Compound & Symmetry & Method & Result \\
\hline
ZnSn$_{2}$O$_{5}$ & Cmcm, orthorhombic & the study of doping limits (r²SCAN, against HSE06's band edges) & p-type doping limit above the valence-band top 1.46 eV; n-type doping limit below the conduction-band bottom -0.81 eV \\
Ruddlesden–Popper K$_{2}$SrTa$_{2}$O$_{7}$ & - & the study of doping limits (r²SCAN, against HSE06's band edges) & p-type doping limit above the valence-band top 1.30 eV; n-type doping limit below the conduction-band bottom -1.02 eV \\
MgCdZn2Se4 & I-4 & the study of doping limits (r²SCAN+rVV10, against HSE06's band edges) & p-type doping limit above the valence-band top -0.12 eV; n-type doping limit below the conduction-band bottom -0.18 eV; higher doping limit -0.12 eV \\
In$_{2}$Se$_{3}$ (indium(III) selenide) & Cm, monoclinic & the study of doping limits (r²SCAN+rVV10, against HSE06's band edges) & p-type doping limit above the valence-band top 0.39 eV; n-type doping limit below the conduction-band bottom -0.48 eV \\
K$_{6}$PdAs$_{2}$ & R$\bar{3}$m, rhombohedral & the study of doping limits (r²SCAN+rVV10, against HSE06's band edges) & p-type doping limit above the valence-band top -0.14 eV \\
CdIn$_{2}$GeN$_{4}$ & Pmn2$_{1}$, orthorhombic & the study of doping limits (r²SCAN, against HSE06's band edges) & p-type doping limit above the valence-band top 2.20 eV; n-type doping limit below the conduction-band bottom -1.68 eV \\
Zn$_{2}$Ga$_{3}$AlO$_{8}$ & R$\bar{3}$m, rhombohedral & the study of doping limits (r²SCAN, against HSE06's band edges) & p-type doping limit above the valence-band top 2.03 eV; n-type doping limit below the conduction-band bottom -0.08 eV \\
Ba$_{2}$In$_{2}$Se$_{5}$ & Pbca, orthorhombic & the study of doping limits (r²SCAN+rVV10, against HSE06's band edges) & p-type doping limit above the valence-band top -0.13 eV; n-type doping limit below the conduction-band bottom -0.11 eV; higher doping limit -0.11 eV \\
CdSi$_{12}$O$_{24}$ & Cm, monoclinic & the study of doping limits (r²SCAN, against HSE06's band edges) & p-type doping limit above the valence-band top -0.17 eV \\
CaN2Sn & No. 166 & the study of doping limits (r²SCAN+rVV10, against HSE06's band edges) & p-type doping limit above the valence-band top 0.85 eV; n-type doping limit below the conduction-band bottom 0.68 eV \\
PbBiVO5 & C2/m & the study of doping limits (r²SCAN, against HSE06's band edges) & p-type doping limit above the valence-band top 1.65 eV \\
In4Al4Se3S5 & Cc & the study of doping limits (r²SCAN, against HSE06's band edges) & p-type doping limit above the valence-band top 0.83 eV \\
Ru2ZrGe & Fm-3m & the study of doping limits (r²SCAN+rVV10, against HSE06's band edges) & p-type doping limit above the valence-band top -1.68 eV; n-type doping limit below the conduction-band bottom 0.41 eV \\
LaTeF & P6$_{3}$/mmc, hexagonal & the study of doping limits (r²SCAN+rVV10, against HSE06's band edges) & p-type doping limit above the valence-band top 0.55 eV \\
Na$_{7}$InCl$_{8}$ & P4/mmm, tetragonal & the study of doping limits (r²SCAN+rVV10, against HSE06's band edges) & p-type doping limit above the valence-band top -0.03 eV; n-type doping limit below the conduction-band bottom 3.08 eV \\
Sr2HfTiO6 & P21/c & the study of doping limits (r²SCAN, against HSE06's band edges) & p-type doping limit above the valence-band top 1.08 eV; n-type doping limit below the conduction-band bottom -0.56 eV \\
Mg$_{3}$Ga$_{3}$N$_{5}$ & P2/m, monoclinic & the study of doping limits (r²SCAN, against HSE06's band edges) & p-type doping limit above the valence-band top 1.41 eV; n-type doping limit below the conduction-band bottom 0.73 eV; lower doping limit 0.73 eV \\
B5AsP4 & R3m & the study of doping limits (r²SCAN, against HSE06's band edges) & p-type doping limit above the valence-band top -1.08 eV; n-type doping limit below the conduction-band bottom -0.28 eV \\
MgSb$_{2}$O$_{6}$ (magnesium antimonate) & P4$_{2}$/mnm, tetragonal & the study of doping limits (r²SCAN, against HSE06's band edges) & p-type doping limit above the valence-band top 1.17 eV; n-type doping limit below the conduction-band bottom -1.11 eV \\
BeIn2O4 & Pnma & the study of doping limits (r²SCAN, against HSE06's band edges) & p-type doping limit above the valence-band top 0.84 eV; n-type doping limit below the conduction-band bottom -0.92 eV \\
Li$_{4}$CdGe$_{2}$Te$_{2}$Se$_{5}$ & Cc, monoclinic & the study of doping limits (r²SCAN+rVV10, against HSE06's band edges) & p-type doping limit above the valence-band top 0.99 eV; n-type doping limit below the conduction-band bottom 0.97 eV; lower doping limit 0.97 eV \\
KNbSe2 & P63/mmc & the study of doping limits (r²SCAN+rVV10, against HSE06's band edges) & p-type doping limit above the valence-band top -2.65 eV; n-type doping limit below the conduction-band bottom 1.45 eV \\
AlMoO4 & C2/m & the study of doping limits (r²SCAN, against HSE06's band edges) & p-type doping limit above the valence-band top 1.24 eV; n-type doping limit below the conduction-band bottom -0.77 eV \\
PbBiO2Cl & Cmcm & the study of doping limits (r²SCAN, against HSE06's band edges) & p-type doping limit above the valence-band top 1.18 eV; n-type doping limit below the conduction-band bottom 0.29 eV \\